Simulation summary

TaNbP2 (Imm2) | DFT-PBE (remark: doubtful: it includes the strain energy of another functional's geometry) | energy relative to the C2 order -0.542 meV/atom
In2Ga2AlSb5 (F222) | DFT-r2SCAN | energy relative to the C2 order -1.963 meV/atom
CdIn2Se2Te2 (Fmm2) | DFT-PBE | energy relative to the C2 order 8.123 meV/atom
Nb4AsP3 (Cc), 38% unlike-species pairs, Cc ordering | DFT-PBE | energy relative to the C2 order -5.371 meV/atom
Nb3AsP2 (Cc) | LAK (remark: doubtful: it includes the strain energy of another functional's geometry) | energy relative to the C2 order 1.134 meV/atom
TaNb3P4 (Cc), 38% unlike-species pairs, Cc ordering | WC (remark: doubtful: it includes the strain energy of another functional's geometry) | energy relative to the C2 order 0.075 meV/atom
HfZrN2 (C2/m), C2/m configuration | LAK (remark: doubtful: it includes the strain energy of another functional's geometry) | energy relative to the C2 order 0.159 meV/atom
SnGeTe2 (C2/m), R-3m configuration | DFT-HSE06 (remark: doubtful: it includes the strain energy of another functional's geometry) | energy relative to the C2 order 10.87 meV/atom